Calculated properties

the dissociation of adsorbed ScCl2 to adsorbed ScCl and Cl on Sc/Si-terminated ScSi(010) (unit cell with c < a < b) was studied in harmonic transition-state theory on r2SCAN+rVV10//rev-vdW-DF2 (remark: the same calculation in rev-vdW-DF2 missed its lab check on barriers; the program warned about an electronic state; no saddle was found on the path), where its log₁₀ of the forward rate constant k_f (s⁻¹) at 200 °C equals 2.7, its log₁₀ of the forward rate constant k_f (s⁻¹) at 300 °C equals 4.7, its log₁₀ of the forward rate constant k_f (s⁻¹) at 400 °C equals 6.0 and its log10 of the reverse rate coefficient in s⁻¹ per surface site at 300 °C, for unit coverages of the reacting species equals 12.1.
the elementary step CH2OH* + * → HCHO* + H* on TaSi2(10-12) with Si termination was studied in harmonic transition-state theory on optB88-vdW//rev-vdW-DF2 (remark: the same calculation in rev-vdW-DF2 missed its lab check on barriers), where its log₁₀ of the forward rate constant k_f (s⁻¹) at 200 °C equals 6.4, its log₁₀ of the forward rate constant k_f (s⁻¹) at 300 °C equals 7.6 and its log₁₀ of the forward rate constant k_f (s⁻¹) at 400 °C equals 8.4.
Within harmonic transition-state theory on rev-vdW-DF2, splitting of Al(CH3)F* into AlF* + CH3* on the mixed aluminum/nickel-terminated NiAl(110) surface (remark: this method missed its lab check on barriers) is found to have a log₁₀ of the forward rate constant k_f (s⁻¹) at 200 °C of 2.8, a log₁₀ of the forward rate constant k_f (s⁻¹) at 300 °C of 4.4, a log₁₀ of the forward rate constant k_f (s⁻¹) at 400 °C of 5.6 and a log10 of the reverse rate coefficient in s⁻¹ per surface site at 300 °C, for unit coverages of the reacting species of 11.4.
Within harmonic transition-state theory on RPBE//rev-vdW-DF2, the dissociation of SiHOCH(CH2N(CH3)2)(CH3)* into SiOCH(CH2N(CH3)2)(CH3)* and H* on Ni/Si-terminated NiSi(111) (remark: the surface itself rearranges; the saddle has no imaginary mode on a rigid slab) is found to have a log₁₀ of the forward rate constant k_f (s⁻¹) at 200 °C of 13.0, a log₁₀ of the forward rate constant k_f (s⁻¹) at 300 °C of 13.1 and a log₁₀ of the forward rate constant k_f (s⁻¹) at 400 °C of 13.1.
Within harmonic transition-state theory on optB88-vdW//rev-vdW-DF2, the reaction Co(CO)3(NO)* → Co(CO)3* + NO* on Co/Si-terminated CoSi(100) precovered with 6.8 Cl per nm² (1.17 nm² cell) (remark: the same calculation in rev-vdW-DF2 missed its lab check on clean surfaces' barriers; the surface itself rearranges; a bond is so stretched that an adsorbate may be little more than its pieces; the layer rearranges into a higher form than its reference, and a lower one may exist; may be too fast, as any rise to the separated fragments isn't counted) is found to have a log₁₀ of the forward rate constant k_f (s⁻¹) at 200 °C of -0.3, a log₁₀ of the forward rate constant k_f (s⁻¹) at 300 °C of 2.0 and a log₁₀ of the forward rate constant k_f (s⁻¹) at 400 °C of 3.6.
the conversion of adsorbed CH3OH and adsorbed fluorine into adsorbed CH3O and adsorbed HF on Ru(0001) was studied in harmonic transition-state theory on optB88-vdW//rev-vdW-DF2 (remark: the same calculation in rev-vdW-DF2 missed its lab check on barriers; a lower minimum lies just before the saddle), where its 200 °C forward rate constant per site at unit coverages, log10(k/s⁻¹) equals 11.1, its 300 °C forward rate constant per site at unit coverages, log10(k/s⁻¹) equals 11.5 and its 400 °C forward rate constant per site at unit coverages, log10(k/s⁻¹) equals 11.7.
Within harmonic transition-state theory on optB88-vdW//rev-vdW-DF2, cyclo[CCCH2CH2CCHCH2CH]_ads → cyclo[CCCH2CHCCHCH2CH]_ads + H_ads at the iridium (111) surface (remark: the same calculation in rev-vdW-DF2 missed its lab check on barriers) is found to have a log₁₀ of the forward rate constant k_f (s⁻¹) at 200 °C of 5.7, a log₁₀ of the forward rate constant k_f (s⁻¹) at 300 °C of 7.0, a log₁₀ of the forward rate constant k_f (s⁻¹) at 400 °C of 7.9 and a log10 of the reverse rate coefficient in s⁻¹ per surface site at 300 °C, for unit coverages of the reacting species of 6.9.
CHNH2(a) → NH2(a) + CH(a) at the Al-terminated RuAl(100) surface was studied in harmonic transition-state theory on rev-vdW-DF2 (remark: this method missed its lab check on barriers), where its log₁₀ of the forward rate constant k_f (s⁻¹) at 200 °C equals 7.5, its log₁₀ of the forward rate constant k_f (s⁻¹) at 300 °C equals 8.6, its log₁₀ of the forward rate constant k_f (s⁻¹) at 400 °C equals 9.3 and its log10 of the reverse rate coefficient in s⁻¹ per surface site at 300 °C, for unit coverages of the reacting species equals 0.6.
Within harmonic transition-state theory on optB88-vdW//rev-vdW-DF2, SiF2(CH3)2(ads) → SiF(CH3)2(ads) + F(ads) on the W(110) surface (remark: the same calculation in rev-vdW-DF2 missed its lab check on barriers; DFT didn't follow the whole path) is found to have a log₁₀ of the forward rate constant k_f (s⁻¹) at 200 °C of 8.1, a log₁₀ of the forward rate constant k_f (s⁻¹) at 300 °C of 8.8, a log₁₀ of the forward rate constant k_f (s⁻¹) at 400 °C of 9.3, a log10 of the reverse rate coefficient in s⁻¹ per surface site at 300 °C, for unit coverages of the reacting species of 6.3 and a log10 of the reactive uptake coefficient per gas-surface collision at T = 300 °C of -2.9.
the reaction C2* → 2 C* on Mo(321) was studied in harmonic transition-state theory on RPBE//rev-vdW-DF2, where its log₁₀ of the forward rate constant k_f (s⁻¹) at 200 °C equals -3.7, its log₁₀ of the forward rate constant k_f (s⁻¹) at 300 °C equals -0.7, its log₁₀ of the forward rate constant k_f (s⁻¹) at 400 °C equals 1.4 and its log10 of the reverse rate coefficient in s⁻¹ per surface site at 300 °C, for unit coverages of the reacting species equals 2.2.
Within harmonic transition-state theory on RPBE//rev-vdW-DF2, cleavage of adsorbed OH into coadsorbed H and O on an Rh(111) surface with a preexisting O coverage of 7.9 nm⁻² (1.01 nm² cell) (remark: the layer rearranges into a higher form than its reference, and a lower one may exist; the search may have missed a lower arrangement of the layer) is found to have a log₁₀ of the forward rate constant k_f (s⁻¹) at 200 °C of -1.6, a log₁₀ of the forward rate constant k_f (s⁻¹) at 300 °C of 1.0, a log₁₀ of the forward rate constant k_f (s⁻¹) at 400 °C of 2.8 and a log10 of the reverse rate coefficient in s⁻¹ per surface site at 300 °C, for unit coverages of the reacting species of 4.9.
N2O(ads) → N2(ads) + O(ads) on the Cu(111) surface was studied in harmonic transition-state theory on rev-vdW-DF2 (remark: this method missed its lab check on barriers; the saddle is mainly another motion than the bond's breaking), where its log₁₀ of the forward rate constant k_f (s⁻¹) at 200 °C equals 8.3, its log₁₀ of the forward rate constant k_f (s⁻¹) at 300 °C equals 8.7, its log₁₀ of the forward rate constant k_f (s⁻¹) at 400 °C equals 9.0, its log10 of the reverse rate coefficient in s⁻¹ per surface site at 300 °C, for unit coverages of the reacting species equals -9.4 and its log10 of the reactive uptake coefficient per gas-surface collision at T = 300 °C equals -4.2.